Simulation summary

| Formula | Space group | Case | Method | Remark | Highest zone-center phonon frequency [cm-1] |
|---|---|---|---|---|---|
| K2S | Fm-3m | +3% uniaxial strain along [111] | DFT-PBEsol | without LO-TO splitting | 168 |
| NaTl-type LiGa | - | - | DFT-PBE | without LO-TO splitting | 343 |